Formula	Case	Functional	Remark	Vertical emission energy for radiative electron capture at charge state +1 [eV]	E_abs for hole photoemission to the valence band from q = +1 (vertical) [eV]
ferroelectric orthorhombic hafnium oxide	Ti substituting for Hf (Ti(Hf)), N↑ − N↓ equivalent to 1 μB at q = +1 and 0 μB at q = 0	DD-r²SCAN	the same atoms are lower as another defect; such values missed their lab check	4.56	2.32